We ran LDA on NiAl2 (P-3m1) and found that its density of states within about 0.2 eV of the Fermi level is 0.369 states/eV per atom and its mean Fermi velocity is 6.450 10⁵ m/s.
When CuAuO2 (R-3m) is calculated with PBE, the density is 8.250 g/cm³, the mean distance to the nearest neighbour is 1.911 Å, the lattice constant a is 3.536 Å, the lattice constant c is 16.31 Å and the mean distance from the Au site to its 6 nearest neighbours is 2.238 Å.